Relaxed structures from a DFT study of these cases:
- an O vacancy with added H near the interface of HfO2/SiO2 on Si(001) (model 2)
- an O vacancy near the interface of HfO2/SiO2 on Si(001) (model 2)

They can include metastable forms and reference structures, such as a clean host or a free molecule. Learned potentials proposed many of the starting structures, and made any amorphous part.

A periodic cell (H5Hf33O129Si122, net moment 1 μB), relaxed in r2SCAN:
289
Lattice="10.8885 0 0 0 10.8885 0 -0.2638 -0.329 39.0348" pbc="T T T"
O 7.97 7.929 0.182
O 2.688 2.521 0.338
O 2.762 8.007 0.253
Si 9.037 9.124 0.541
Si 7.367 1.575 0.639
Si 1.662 6.84 0.59
Si 1.595 1.37 0.717
Si 8.991 3.381 0.716
Si 6.857 6.825 0.667
Si 3.868 9.127 0.731
Si 3.765 3.662 0.781
Si 10.791 7.969 1.726
Si 5.478 2.47 1.846
Si 10.791 2.469 1.948
Si 8.045 5.179 1.9
Si 2.69 10.668 2.021
Si 8.11 10.699 2.032
Si 2.635 5.253 2.056
Si 5.389 7.969 2.075
Si 9.483 6.574 3.191
Si 4.113 1.14 3.3
Si 1.23 3.874 3.333
Si 6.717 3.854 3.317
Si 1.243 9.276 3.252
Si 9.543 1.081 3.381
Si 4.044 6.561 3.395
Si 6.724 9.366 3.391
Si 2.685 2.504 4.627
Si 8.136 7.933 4.623
Si 8.119 2.484 4.653
Si 5.385 5.181 4.725
Si 10.784 5.244 4.669
Si 2.626 7.941 4.653
Si -0.023 10.608 4.721
Si 5.371 10.684 4.75
Si 1.353 1.119 6.016
Si 9.454 3.853 6.032
Si 1.29 6.574 6.027
Si 6.774 6.571 6.015
Si 3.99 9.288 6.044
Si 6.769 1.145 6.056
Si 4.012 3.834 6.065
Si 9.475 9.263 6.053
Si -0.034 2.48 7.359
Si 5.402 2.483 7.415
Si 2.648 5.216 7.396
Si 8.104 5.21 7.398
Si 5.381 7.913 7.372
Si 10.836 7.91 7.413
Si 8.114 10.647 7.399
Si 2.665 10.65 7.418
Si 9.496 1.124 8.741
Si 6.747 9.265 8.739
Si 4.043 1.109 8.76
Si 1.3 3.842 8.75
Si 6.761 3.851 8.774
Si 9.472 6.549 8.765
Si 4.023 6.563 8.766
Si 1.305 9.275 8.771
Si 2.685 2.491 10.091
Si 8.17 2.51 10.119
Si 5.379 5.189 10.125
Si 10.813 5.179 10.124
Si 2.667 7.924 10.149
Si 8.11 7.91 10.112
Si 5.393 10.615 10.1
Si 10.812 10.618 10.111
Si 1.306 1.115 11.396
Si 6.795 1.098 11.387
Si 4.039 3.819 11.498
Si 1.266 6.539 11.479
Si 6.765 6.532 11.469
Si 4.052 9.28 11.511
Si 9.456 9.258 11.502
Si 9.503 3.857 11.573
Si 0.035 2.433 12.845
Si 5.475 2.416 12.77
Si 2.627 5.18 12.826
Si 5.436 7.879 12.84
Si 2.655 10.706 12.78
Si 8.09 10.663 12.813
Si 8.081 5.223 12.927
Si 10.788 7.873 12.88
Si 4.067 1.135 14.142
Si 1.311 9.312 14.1
Si 9.491 1.105 14.161
Si 6.742 3.756 14.239
Si 4.021 6.526 14.155
Si 6.737 9.312 14.2
Si 1.405 3.747 14.273
Si 9.389 6.598 14.372
Si 4.956 4.763 15.373
Si 10.575 4.844 15.419
Si 2.851 8.138 15.393
Si 3.397 2.948 15.491
Si 5.061 10.36 15.475
Si 10.679 10.46 15.456
Si 8.36 2.614 15.564
Si 8.306 8.377 15.685
O 9.454 3.772 15.933
O 3.949 9.224 15.958
O 9.559 9.379 16.011
H 0.429 0.196 16.648
O 2.02 7.472 16.625
H 5.611 0.04 16.725
H 5.287 5.096 16.793
O 0.43 5.306 16.777
O 7.913 1.941 16.98
O 3.671 2.409 17.048
O 7.538 8.306 17.155
Si 1.142 6.496 17.545
O -0.035 7.367 18.231
Si 7.515 1.449 18.474
Si 4.479 2.629 18.464
O 7.581 10.704 18.486
O 2.129 5.717 18.579
Si 7.509 9.093 18.583
O 5.946 1.898 18.675
O 3.634 7.766 19.059
O 6.17 8.628 19.405
O 4.161 10.319 19.353
O 3.428 1.95 19.544
O 8.78 8.555 19.454
O 8.545 2.065 19.577
Si 10.284 7.935 19.623
Si 3.023 6.409 19.72
Si 4.614 8.825 19.81
O 4.254 5.516 20.213
Si 3.561 0.565 20.327
O 0.494 8.855 20.302
O 10.385 3.881 20.57
O 9.944 6.642 20.61
Si 9.559 2.479 20.819
O 6.836 5.854 20.844
O 2.15 -0.014 20.95
O 10.645 1.238 21.034
O 1.979 6.683 20.952
Si 5.399 5.3 21.325
O 4.153 8.639 21.374
O 4.492 0.774 21.617
O 5.417 3.727 21.679
Hf 1.909 8.642 21.73
O 6.935 10.553 21.714
Hf 0.232 5.298 21.83
Hf 8.274 6.788 21.782
Si 0.951 0.646 21.939
O 8.694 2.562 22.199
O 9.104 8.735 22.234
Si 5.67 0.299 22.553
O 6.813 8.075 22.666
Si 7.709 9.467 22.658
O 0.626 10.118 22.712
O 5.055 5.957 22.81
O 1.635 1.668 22.939
O 9.225 5.519 22.891
O -0.009 3.748 23.046
O 0.542 7.466 23.012
O 2.023 5.103 23.134
O 6.106 1.579 23.465
O 2.908 8.285 23.528
Hf 5.389 3.556 23.619
Hf 4.915 7.844 23.678
O 5.404 10.082 23.743
Hf 9.112 3.428 23.936
O 8.174 10.196 24.029
Hf 1.614 3.281 24.134
Hf 10.349 8.964 24.066
O 3.667 2.835 24.315
O 7.176 4.073 24.268
Hf 1.937 6.658 24.47
O 8.925 7.829 25.012
Hf 6.709 0.441 25.241
O -0.126 2.5 25.228
O 3.794 6.641 25.198
O 8.265 1.943 25.285
O 0.621 5.301 25.337
O 6.139 7.575 25.32
O 0.097 10.346 25.441
O 0.646 7.91 25.653
O 5.189 4.403 25.85
O 9.075 4.559 25.933
O 5.821 1.99 26.142
Hf 9.953 6.415 26.127
O 2.055 3.441 26.154
Hf 9.814 0.911 26.292
Hf 3.899 2.731 26.429
Hf 7.152 3.653 26.389
Hf 7.464 8.607 26.518
O 5.732 10.076 26.468
O 8.229 10.53 26.534
Hf 5.14 6.312 26.758
Hf 0.23 3.782 27.038
O 3.29 0.935 27.188
Hf 1.223 9.513 27.174
O 3.097 8.765 27.294
O 6.823 5.275 27.534
O 8.932 7.583 27.516
O 9.731 2.397 27.695
O 0.051 0.116 27.897
O -0.154 5.632 27.866
O 6.201 7.8 27.884
O 3.802 6.146 28.243
Hf 4.516 10.102 28.154
O 7.24 2.832 28.291
O 3.853 3.42 28.338
O 1.119 2.752 28.525
O 0.744 8.119 28.517
Hf 2.824 1.757 29.148
O 6.462 10.1 29.109
Hf 2.717 7.649 29.245
O 2.36 10.275 29.181
Hf 9.92 7.167 29.311
O 4.641 0.872 29.359
Hf 10.475 1.427 29.449
Hf 7.164 4.521 29.519
O 8.605 0.754 29.604
Hf 6.614 1.298 29.55
O 8.879 5.466 29.737
O 4.404 8.606 29.682
Hf 6.353 8.106 29.945
Hf 4.099 4.693 30.002
O 5.893 6.017 29.999
O 8.5 8.409 30.114
O 5.668 3.192 30.258
O 1.417 1.278 30.514
O 2.684 5.989 30.504
O 2.902 3.199 30.825
O 10.482 10.452 30.785
O 10.456 2.879 31.047
O -0.172 6.481 31.017
O 1.853 8.242 31.054
Hf 1.617 10.214 31.175
Hf 8.505 10.314 31.23
O 7.843 3.842 31.369
O 7.032 1.128 31.49
Hf 9.69 4.751 31.574
O 6.735 9.246 31.683
Hf 1.356 2.733 32.029
O 3.374 10.443 32.034
O 4.927 4.716 32.14
Hf 1.558 6.551 32.243
Hf 6.155 2.874 32.314
O 0.805 4.608 32.48
O 5.424 7.401 32.534
O 1.104 0.729 32.903
O 4.743 1.6 32.927
Si 4.756 6.008 33.133
Si 6.175 8.732 33.124
O 8.854 10.338 33.206
Si 4.188 0.14 33.29
O 9.009 5.409 33.29
O 3.199 6.288 33.343
O 0.6 7.622 33.597
O 5.253 9.889 33.77
O 7.403 8.422 34.142
O 6.616 3.36 34.159
Si 1.649 0.915 34.416
O 1.569 2.614 34.371
O 5.624 5.789 34.469
O 3.138 0.347 34.551
Si 8.553 9.527 34.577
Si 9.248 5.165 34.857
O 10.181 3.821 35.008
Si 0.054 7.653 35.1
Si 6.415 4.57 35.186
O 9.917 8.907 35.216
Si 0.793 3.564 35.526
O 10.06 6.37 35.531
O 0.736 0.389 35.625
O 1.638 4.896 35.746
O 7.881 5.021 35.698
O 7.902 10.38 35.811
O 1.348 7.543 36.115
O 5.489 4.247 36.468
Si 1.939 6.156 36.741
O 0.729 2.651 36.861
O 3.556 6.159 36.933
Si 0.23 1.109 36.997
O 9.521 1.054 37.111
Si 8.353 -0.061 37.293
Si 4.691 5.153 37.536
O 7.121 0.625 38.119
O 1.154 5.846 38.144
O 8.996 9.596 38.159
O 0.872 0.418 38.303
H 9.101 3.443 38.366
O 5.771 6.013 38.38
O 3.948 4.066 38.451
H 4.239 9.385 38.557

A periodic cell (H5Hf33O129Si122, charge -1), relaxed in r2SCAN:
289
Lattice="10.8885 0 0 0 10.8885 0 -0.2638 -0.329 39.0348" pbc="T T T"
O 2.785 8.034 0.231
O 7.991 7.958 0.165
O 2.707 2.548 0.323
Si 9.058 9.151 0.535
Si 7.386 1.605 0.634
Si 1.686 6.869 0.586
Si 1.614 1.4 0.719
Si 9.012 3.409 0.707
Si 6.876 6.854 0.653
Si 3.888 9.156 0.72
Si 3.78 3.69 0.783
Si 10.816 8.001 1.719
Si 5.5 2.504 1.842
Si 10.814 2.504 1.944
Si 8.068 5.212 1.887
Si 2.715 10.699 2.014
Si 8.137 10.731 2.024
Si 2.657 5.286 2.056
Si 5.411 8.001 2.061
Si 9.507 6.607 3.182
Si 1.269 9.309 3.247
Si 4.137 1.173 3.294
Si 1.252 3.909 3.33
Si 6.743 3.889 3.309
Si 9.568 1.115 3.375
Si 4.071 6.596 3.388
Si 6.749 9.397 3.378
Si 2.712 2.543 4.62
Si 8.148 2.521 4.647
Si 2.657 7.978 4.649
Si 8.165 7.97 4.614
Si 5.416 5.221 4.717
Si 10.81 5.282 4.663
Si 0.006 10.646 4.715
Si 5.401 10.718 4.737
Si 1.383 1.159 6.01
Si 6.798 1.178 6.043
Si 9.484 3.892 6.026
Si 1.32 6.611 6.019
Si 6.804 6.611 6.008
Si 4.024 9.329 6.037
Si 9.504 9.301 6.044
Si 4.043 3.874 6.056
Si -0.001 2.523 7.356
Si 5.434 2.52 7.4
Si 2.683 5.26 7.39
Si 8.138 5.251 7.39
Si -0.018 7.953 7.402
Si 5.418 7.959 7.368
Si 2.703 10.697 7.409
Si 8.146 10.688 7.392
Si 9.529 1.165 8.733
Si 1.341 3.884 8.746
Si 6.785 9.309 8.74
Si 4.079 1.157 8.757
Si 6.794 3.886 8.754
Si 4.058 6.611 8.758
Si 9.507 6.594 8.753
Si 1.344 9.321 8.755
Si 2.724 2.537 10.097
Si 8.199 2.55 10.107
Si -0.034 5.229 10.11
Si 5.416 5.224 10.099
Si 2.713 7.99 10.139
Si 8.155 7.953 10.11
Si -0.032 10.663 10.097
Si 5.43 10.667 10.097
Si 1.354 1.145 11.396
Si 6.827 1.15 11.392
Si 6.797 6.562 11.441
Si 4.086 3.872 11.499
Si 9.544 3.898 11.547
Si 1.309 6.603 11.454
Si 4.091 9.345 11.518
Si 9.508 9.309 11.496
Si 2.726 -0.098 12.817
Si 0.075 2.477 12.818
Si 5.497 2.457 12.787
Si 2.675 5.263 12.8
Si 5.501 7.94 12.803
Si 8.125 10.695 12.8
Si 8.124 5.26 12.893
Si -0.037 7.933 12.877
Si 9.529 1.149 14.134
Si 4.076 6.616 14.122
Si 1.38 9.369 14.118
Si 4.184 1.142 14.217
Si 1.453 3.81 14.218
Si 6.797 3.805 14.222
Si 6.73 9.393 14.172
Si 9.422 6.644 14.33
Si 5.017 4.85 15.321
Si 3.445 3.055 15.44
Si 10.613 4.891 15.363
Si 2.966 8.24 15.415
Si 10.699 10.496 15.44
Si 8.412 2.651 15.553
Si 8.313 8.419 15.622
Si 5.277 10.49 15.686
O 9.515 3.81 15.918
O 4.061 9.3 15.989
O 9.568 9.419 15.982
H 0.42 0.233 16.648
H 5.339 5.201 16.737
O 0.491 5.393 16.698
O 2.14 7.538 16.652
O 8.006 1.96 16.98
O 3.646 2.821 17.093
O 7.587 8.273 17.123
H 3.93 0.415 17.514
Si 1.196 6.563 17.493
Si 4.303 1.706 18.065
O 0 7.43 18.169
Si 7.47 1.413 18.403
O 5.889 1.855 18.508
Si 7.515 9.06 18.538
O 7.585 10.67 18.486
O 2.098 5.751 18.581
O 3.65 7.743 19.187
O 6.22 8.546 19.421
O 8.775 8.513 19.448
O 3.451 1.808 19.5
O 8.439 2.031 19.59
Si 10.292 7.918 19.571
O 4.262 10.238 19.613
Si 2.998 6.363 19.748
Si 4.701 8.724 19.945
O 4.187 5.406 20.23
O 0.475 8.827 20.314
Si 3.548 0.525 20.44
O 9.956 6.605 20.537
O 10.338 3.809 20.582
Si 9.491 2.409 20.8
O 6.77 5.852 20.801
O 2.12 -0.077 21
O 10.588 1.168 21.002
O 1.952 6.64 20.986
Si 5.374 5.225 21.301
O 4.272 8.475 21.514
O 5.461 3.66 21.671
Hf 8.243 6.807 21.661
Hf 1.854 8.591 21.748
O 4.39 0.815 21.774
Hf 0.172 5.258 21.795
O 6.861 10.543 21.752
Si 0.886 0.603 21.934
O 8.675 2.486 22.216
O 9.062 8.735 22.224
Si 5.623 0.305 22.623
O 6.792 8.036 22.663
Si 7.658 9.445 22.669
O 0.568 10.086 22.726
O 9.152 5.528 22.79
O 5.037 5.845 22.822
O 1.548 1.66 22.916
O 0.498 7.446 23.013
O -0.074 3.776 23.09
O 1.984 5.07 23.137
O 6.085 1.578 23.531
O 2.862 8.265 23.549
Hf 5.347 3.593 23.614
Hf 4.873 7.796 23.63
O 5.382 10.067 23.797
Hf 9.055 3.379 23.935
O 8.137 10.153 24.05
Hf 1.569 3.256 24.131
Hf 10.293 8.935 24.063
O 3.638 2.821 24.31
O 7.143 4.05 24.288
Hf 1.899 6.623 24.467
O 8.889 7.787 25.021
O -0.165 2.464 25.227
O 3.759 6.587 25.182
Hf 6.673 0.418 25.273
O 8.23 1.916 25.309
O 6.099 7.548 25.312
O 0.602 5.274 25.364
O 0.058 10.312 25.442
O 0.609 7.882 25.658
O 5.159 4.372 25.86
O 9.05 4.53 25.939
Hf 9.924 6.386 26.138
O 5.799 1.95 26.223
O 2.015 3.389 26.152
Hf 9.785 0.879 26.299
Hf 3.871 2.707 26.42
Hf 7.121 3.624 26.403
Hf 7.433 8.573 26.503
O 5.705 10.041 26.494
O 8.203 10.497 26.55
Hf 5.111 6.293 26.745
Hf 0.199 3.755 27.038
O 3.26 0.912 27.195
Hf 1.191 9.48 27.158
O 3.068 8.749 27.295
O 6.788 5.251 27.538
O 8.904 7.559 27.522
O 9.711 2.365 27.7
O 0.038 0.089 27.898
O -0.186 5.603 27.88
O 6.185 7.771 27.884
O 3.776 6.133 28.24
Hf 4.486 10.09 28.165
O 7.244 2.824 28.314
O 3.823 3.407 28.331
O 1.091 2.737 28.535
O 0.721 8.098 28.516
Hf 2.802 1.745 29.145
O 6.435 10.087 29.122
Hf 2.694 7.638 29.244
O 2.348 10.251 29.198
Hf 9.9 7.152 29.311
O 4.619 0.864 29.365
Hf 10.459 1.404 29.452
Hf 7.141 4.512 29.526
O 8.586 0.734 29.606
Hf 6.594 1.285 29.552
O 8.852 5.459 29.75
O 4.385 8.586 29.683
Hf 6.337 8.095 29.938
Hf 4.078 4.683 29.992
O 5.867 6.007 30.004
O 8.485 8.399 30.114
O 5.644 3.183 30.258
O 1.403 1.262 30.519
O 2.666 5.976 30.504
O 2.882 3.19 30.822
O 10.467 10.438 30.79
O -0.186 6.462 31.014
O 10.437 2.861 31.051
O 1.831 8.227 31.055
Hf 1.604 10.198 31.181
Hf 8.487 10.299 31.229
O 7.822 3.831 31.377
O 7.011 1.118 31.489
Hf 9.673 4.736 31.575
O 6.724 9.228 31.687
Hf 1.341 2.721 32.028
O 3.36 10.417 32.046
O 4.91 4.704 32.142
Hf 1.541 6.536 32.243
Hf 6.134 2.866 32.315
O 0.788 4.595 32.479
O 5.405 7.394 32.548
O 1.097 0.724 32.91
O 4.721 1.589 32.92
Si 4.741 5.996 33.137
Si 6.165 8.722 33.131
O 8.84 10.334 33.204
Si 4.176 0.128 33.293
O 9.001 5.405 33.289
O 3.183 6.275 33.344
O 0.584 7.616 33.59
O 5.249 9.886 33.775
O 6.599 3.344 34.161
O 7.395 8.42 34.151
Si 1.646 0.916 34.422
O 1.572 2.615 34.368
O 5.617 5.775 34.467
O 3.132 0.341 34.556
Si 8.545 9.529 34.58
Si 9.246 5.162 34.856
O 10.187 3.825 35.002
Si 0.047 7.653 35.097
Si 6.409 4.558 35.187
O 9.913 8.908 35.211
Si 0.8 3.572 35.523
O 10.05 6.372 35.53
O 0.735 0.396 35.632
O 1.64 4.907 35.739
O 7.878 5.008 35.691
O 7.902 10.393 35.808
O 1.347 7.549 36.101
O 5.49 4.249 36.474
Si 1.949 6.168 36.736
O 0.739 2.664 36.857
O 3.569 6.175 36.909
Si 0.233 1.124 37.004
O 9.523 1.076 37.098
Si 8.358 -0.041 37.291
Si 4.702 5.178 37.534
O 7.128 0.648 38.112
O 1.174 5.866 38.14
O 9.013 9.62 38.146
O 0.877 0.441 38.307
H 9.121 3.466 38.354
O 5.79 6.045 38.358
O 3.951 4.107 38.453
H 4.254 9.415 38.542

A periodic cell (H5Hf33O129Si122, net moment 1 μB), relaxed in r2SCAN:
289
Lattice="10.8885 0 0 0 10.8885 0 -0.2638 -0.329 39.0348" pbc="T T T"
O 2.777 8.036 0.234
O 7.985 7.956 0.169
O 2.7 2.546 0.326
Si 9.052 9.15 0.529
Si 7.38 1.603 0.624
Si 1.681 6.866 0.575
Si 6.869 6.853 0.648
Si 1.605 1.398 0.712
Si 9.005 3.41 0.698
Si 3.881 9.158 0.713
Si 3.774 3.688 0.775
Si 10.809 7.999 1.71
Si 5.494 2.501 1.834
Si 10.805 2.504 1.936
Si 8.06 5.21 1.882
Si 2.65 5.285 2.048
Si 2.707 10.699 2.01
Si 8.128 10.731 2.018
Si 5.403 8.002 2.056
Si 9.498 6.608 3.174
Si 1.258 9.309 3.238
Si 4.129 1.174 3.287
Si 1.243 3.91 3.321
Si 6.733 3.889 3.301
Si 9.558 1.116 3.367
Si 4.061 6.598 3.38
Si 6.739 9.4 3.372
Si 2.702 2.544 4.612
Si 8.138 2.522 4.639
Si 2.645 7.979 4.639
Si 8.154 7.972 4.605
Si 5.405 5.222 4.708
Si 10.8 5.283 4.655
Si -0.004 10.647 4.705
Si 5.391 10.72 4.734
Si 1.37 1.161 6
Si 6.788 1.183 6.038
Si 4.03 3.877 6.047
Si 9.472 3.894 6.017
Si 1.308 6.613 6.011
Si 6.793 6.613 5.998
Si 4.01 9.329 6.028
Si 9.492 9.303 6.035
Si -0.014 2.525 7.345
Si 5.423 2.526 7.393
Si 2.67 5.261 7.381
Si 8.126 5.254 7.38
Si -0.031 7.954 7.393
Si 5.404 7.959 7.357
Si 2.688 10.698 7.398
Si 8.135 10.69 7.384
Si 4.066 1.159 8.742
Si 9.515 1.17 8.726
Si 1.324 3.887 8.736
Si 6.782 3.894 8.749
Si 4.044 6.614 8.75
Si 9.493 6.596 8.745
Si 1.328 9.323 8.746
Si 6.769 9.312 8.727
Si 2.712 2.538 10.079
Si 8.188 2.559 10.101
Si -0.05 5.231 10.103
Si 5.403 5.233 10.095
Si 2.693 7.988 10.131
Si 8.136 7.957 10.097
Si -0.049 10.664 10.088
Si 5.416 10.67 10.083
Si 1.336 1.154 11.378
Si 6.81 1.154 11.377
Si 1.289 6.604 11.449
Si 6.788 6.569 11.44
Si 4.067 3.877 11.481
Si 9.53 3.906 11.547
Si 4.075 9.348 11.501
Si 9.487 9.309 11.482
Si 0.066 2.48 12.809
Si 5.498 2.479 12.768
Si 2.657 5.258 12.788
Si 5.464 7.934 12.798
Si 8.126 10.721 12.786
Si 2.683 10.77 12.794
Si 8.11 5.269 12.9
Si -0.068 7.93 12.867
Si 9.528 1.159 14.135
Si 4.05 6.602 14.122
Si 6.783 9.348 14.149
Si 1.339 9.362 14.109
Si 4.087 1.226 14.163
Si 1.429 3.82 14.212
Si 6.784 3.812 14.228
Si 9.41 6.651 14.343
Si 5.012 4.862 15.336
Si 10.605 4.902 15.37
Si 2.9 8.202 15.399
Si 5.132 10.423 15.396
Si 10.69 10.507 15.449
Si 8.411 2.661 15.55
Si 3.409 3.102 15.469
Si 8.325 8.414 15.665
O 9.501 3.826 15.922
O 4.019 9.297 15.924
O 9.563 9.432 16.003
H 0.43 0.248 16.644
H 5.333 5.218 16.748
O 0.518 5.383 16.684
O 2.117 7.55 16.673
O 8.008 1.942 16.958
O 3.631 2.81 17.099
O 7.547 8.312 17.129
H 4.334 0.467 17.396
Si 1.198 6.541 17.523
Si 4.393 1.764 18.076
O -0.011 7.375 18.201
Si 7.506 1.458 18.422
O 7.483 10.707 18.442
O 5.953 2.006 18.532
O 2.13 5.719 18.568
Si 7.524 9.093 18.561
O 3.725 7.666 19.151
O 3.462 1.735 19.437
O 8.841 8.624 19.393
O 6.255 8.549 19.452
O 4.234 10.18 19.539
O 8.511 2.025 19.577
Si 10.294 7.921 19.596
Si 3.03 6.322 19.748
Si 4.714 8.687 19.934
O 4.202 5.35 20.239
O 0.513 8.806 20.307
Si 3.562 0.465 20.405
O 10.362 3.831 20.572
O 9.913 6.623 20.568
Si 9.54 2.424 20.814
O 6.789 5.832 20.82
O 2.14 -0.096 20.997
O 10.635 1.183 21.012
O 1.973 6.621 20.967
Si 5.391 5.199 21.318
O 4.256 8.468 21.493
O 4.442 0.777 21.704
O 5.482 3.636 21.685
O 6.887 10.514 21.735
Hf 0.2 5.258 21.823
Hf 8.245 6.753 21.753
Hf 1.875 8.568 21.762
Si 0.917 0.589 21.948
O 8.694 2.492 22.206
O 9.071 8.697 22.214
Si 5.647 0.278 22.602
O 6.8 8.019 22.683
Si 7.678 9.423 22.665
O 0.581 10.065 22.72
O 5.05 5.836 22.826
O 1.595 1.623 22.939
O 9.192 5.483 22.856
O 0.514 7.421 23.006
O -0.034 3.726 23.058
O 1.998 5.063 23.137
O 6.099 1.55 23.509
Hf 5.373 3.557 23.63
O 2.877 8.25 23.557
Hf 4.886 7.777 23.655
O 5.394 10.044 23.778
Hf 9.091 3.37 23.942
O 8.168 10.145 24.032
Hf 1.595 3.238 24.135
Hf 10.306 8.923 24.075
O 3.654 2.799 24.313
O 7.17 4.03 24.284
Hf 1.912 6.609 24.482
O 8.897 7.773 25.015
O -0.143 2.453 25.225
O 3.774 6.571 25.187
Hf 6.694 0.401 25.264
O 8.25 1.898 25.299
O 6.111 7.531 25.321
O 0.605 5.256 25.351
O 0.075 10.3 25.443
O 0.617 7.866 25.652
O 5.178 4.356 25.857
O 9.065 4.512 25.94
Hf 9.932 6.372 26.138
O 5.814 1.938 26.193
O 2.036 3.389 26.153
Hf 9.8 0.867 26.299
Hf 3.886 2.686 26.427
Hf 7.141 3.609 26.404
Hf 7.438 8.559 26.52
O 5.72 10.029 26.486
O 8.219 10.479 26.539
Hf 5.124 6.27 26.758
Hf 0.215 3.742 27.041
O 3.272 0.893 27.19
Hf 1.21 9.475 27.173
O 3.082 8.726 27.296
O 6.807 5.237 27.537
O 8.913 7.543 27.521
O 9.72 2.355 27.697
O 0.045 0.079 27.899
O -0.169 5.591 27.875
O 6.185 7.756 27.891
O 3.784 6.107 28.242
Hf 4.5 10.065 28.164
O 7.244 2.803 28.309
O 3.839 3.382 28.334
O 1.104 2.718 28.531
O 0.729 8.084 28.515
Hf 2.81 1.72 29.147
O 6.445 10.064 29.12
Hf 2.702 7.613 29.244
O 2.351 10.239 29.187
Hf 9.906 7.137 29.315
O 4.628 0.84 29.362
Hf 10.464 1.392 29.453
Hf 7.152 4.491 29.528
O 8.593 0.718 29.601
Hf 6.601 1.266 29.553
O 8.865 5.439 29.745
O 4.389 8.567 29.687
Hf 4.086 4.658 29.998
O 5.876 5.984 30.003
Hf 6.338 8.073 29.954
O 8.487 8.377 30.119
O 5.655 3.161 30.261
O 1.407 1.244 30.518
O 2.673 5.955 30.506
O 2.891 3.166 30.823
O 10.473 10.42 30.786
O 10.445 2.848 31.048
O -0.178 6.448 31.015
O 1.841 8.21 31.052
Hf 1.607 10.181 31.18
Hf 8.493 10.284 31.228
O 7.832 3.816 31.378
O 7.023 1.101 31.489
Hf 9.682 4.722 31.576
O 6.726 9.221 31.688
Hf 1.347 2.705 32.028
O 3.362 10.409 32.041
O 4.915 4.684 32.143
Hf 1.55 6.522 32.243
Hf 6.144 2.846 32.318
O 0.797 4.58 32.48
O 5.425 7.373 32.531
O 1.097 0.707 32.909
O 4.737 1.567 32.928
Si 4.751 5.981 33.131
Si 6.169 8.706 33.13
O 8.847 10.32 33.202
Si 4.179 0.109 33.294
O 9.006 5.395 33.288
O 3.195 6.269 33.341
O 0.589 7.607 33.586
O 5.241 9.857 33.776
O 6.608 3.333 34.164
O 7.399 8.407 34.15
Si 1.647 0.9 34.419
O 1.576 2.599 34.368
O 5.624 5.766 34.464
O 3.132 0.323 34.556
Si 8.549 9.517 34.576
Si 9.251 5.152 34.854
O 10.191 3.813 35.001
Si 0.05 7.644 35.091
Si 6.417 4.55 35.184
O 9.914 8.897 35.213
Si 0.805 3.56 35.518
O 10.059 6.36 35.528
O 0.733 0.384 35.632
O 1.647 4.894 35.735
O 7.885 5 35.693
O 7.904 10.385 35.803
O 1.35 7.542 36.097
O 5.497 4.244 36.475
Si 1.95 6.16 36.725
O 0.742 2.655 36.857
O 3.568 6.171 36.908
Si 0.232 1.118 36.997
O 9.521 1.074 37.1
Si 8.356 -0.043 37.281
Si 4.702 5.173 37.526
O 7.125 0.644 38.107
O 1.174 5.86 38.134
O 9.008 9.619 38.146
O 0.87 0.434 38.307
H 9.117 3.471 38.349
O 3.951 4.102 38.45
O 5.783 6.041 38.36
H 4.247 9.418 38.538
